Computed values

| crystal | symmetry | system | functional | remark | result |
|---|---|---|---|---|---|
| diamond-cubic germanium | Fd-3m | vacancy–Sb defect pair (V_{Ge}–Sb_{Ge}), at the measured lattice, charge -3, atom: Ge with 4 Ge at 2.49 to 3.20 Å, 2.0 Å from the defect | PBEsol ΔSCF on r2SCAN geometries | such values missed their lab check; one k-point can split like atoms by about 0.3 eV | ΔE_B(Ge 2p) relative to the perfect crystal -1.09 eV |
| coherent Si₀.₅Ge₀.₅/Si(001) heterostructure with Si₀.₅Ge₀.₅ strained to the substrate | - | Ge atom (bonded to 3 Si at 2.41 to 2.46 Å; 3.5 Å from the defect's centre; 0.5 Å into the Si0.5Ge0.5 from the interface) at a Si vacancy (charge -2; 2.0 Å into the Si from the interface) in a stack | r2SCAN ΔSCF on HSE06 geometries | atoms' shifts narrowly missed their lab check; one small model of the interface | ΔE_B(Ge 2p) relative to the same atom in the defect-free system -1.06 eV |
| wurtzite gallium mononitride | P6₃mc | Mg–Ge defect pair (Mg_{Ga}–Ge_{Ga}), charge 0, atom: Ge with 4 N at 1.84 to 1.90 Å, part of the defect | r2SCAN ΔSCF | such values missed their lab check | Ge 2p binding energy minus that of germanium substituting for gallium in charge state +1 -0.49 eV; initial-state Ge 2p binding-energy shift with respect to the Ge_Ga defect with charge +1 -0.50 eV; final-state relaxation contribution to the Ge 2p BE shift (reference: Ge on the Ga sublattice at charge +1) 0.01 eV |
| HfO2/SiO2 on Si0.5Ge0.5(001) strained to Si | - | Ge atom (bonded to 3 Si at 2.37 to 2.40 Å and 1 Ge at 2.40 Å; 6.1 Å from the defect's centre; 7.4 Å into the Si0.5Ge0.5 from the Si0.5Ge0.5/SiO2 interface at the channel's upper face) at interstitial H (charge -1; 7.2 Å into the Si0.5Ge0.5 from the Si0.5Ge0.5/SiO2 interface at the channel's upper face) in a stack | PBEsol ΔSCF on HSE06 geometries | atoms' shifts narrowly missed their lab check; one small model of the interface; the alloy is an ordered stand-in | ΔE_B(Ge 2p) relative to the same atom in the defect-free system -0.13 eV; Ge 2p chemical shift due to initial-state effects, relative to the same atom in the defect-free system -0.13 eV; Ge 2p ΔBE, final-state part (with defect minus without, same atom) 0.00 eV |
| Ge(001) with an overlayer of GeO₂ | - | Ge atom (bonded to 4 O at 1.73 to 1.75 Å; 1.5 Å into the amorphous GeO2 from the interface) in a stack | r2SCAN ΔSCF on HSE06 geometries | atoms' shifts narrowly missed their lab check; one small model of the interface; includes this model's interface dipole | core-level shift (CLS) of Ge 2p from its mean binding energy at interior sites of the germanium layer 2.01 eV |
| diamond (carbon) | - | Ge–Be defect pair (Ge_{C}–Be_{C}), charge 0, atom: Ge with 6 C at 1.83 to 2.33 Å and 1 Be at 1.98 Å, part of the defect | PBEsol ΔSCF on r2SCAN geometries | such values missed their lab check; one k-point can split like atoms by about 0.3 eV | Ge 2p binding energy minus that of germanium substituting for carbon in charge state 0 0.35 eV |
| HfO₂/SiO₂ on (001) Si₀.₇₅Ge₀.₂₅ coherently strained to silicon | - | Ge atom (bonded to 2 Si at 2.33 to 2.35 Å, 1 Ge at 2.42 Å and 1 Sb at 2.60 Å; bonded to the added Sb; 1.9 Å into the Si0.75Ge0.25 from the Si0.75Ge0.25/SiO2 interface at the channel's lower face) at a Si dangling bond (backed by two Ge and one Si) with Sb in place of the Si (charge 0; 0.2 Å into the Si0.75Ge0.25 from the Si0.75Ge0.25/SiO2 interface at the channel's lower face) in a stack | PBEsol ΔSCF on HSE06 geometries | atoms' shifts narrowly missed their lab check; one small model of the interface; the alloy is an ordered stand-in | Ge 2p XPS peak shift towards higher binding energy from the mean peak position inside defect-free Si₀.₇₅Ge₀.₂₅ -0.09 eV; initial-state Ge 2p CLS vs. the mean line of the defect-free Si₀.₇₅Ge₀.₂₅ interior -0.10 eV; final-state contribution to the Ge 2p binding-energy shift relative to the mean line inside defect-free Si₀.₇₅Ge₀.₂₅ 0.01 eV |